Computed values

| Formula | Space group | Case | Theory | Remark | Formation energy [eV] |
|---|---|---|---|---|---|
| ZrTi$_{3}$NbN$_{5}$ | No. 160 | V$_\text{N}^{0}$ (site 2 of 5), 40 atoms per supercell, pure elements as reference | DFT-HSE06 | doubtful: it includes the strain energy of another functional's geometry | 2.65 |
| LaIrZn | Pnma | neutral Zn vacancy, 24-atom cell, from the pure elements | DFT-r2SCAN | - | 1.40 |